DFT results

Ag-Cu-Sn compound AgCuSn [Cc, monoclinic] by DFT-HSE06 => calculated band gap 0.00 eV
zirconium titanium bismuth phosphide Zr3TiBi2P2 [P3m1, trigonal] by PBEsol+DMFT => calculated band gap 0.00 eV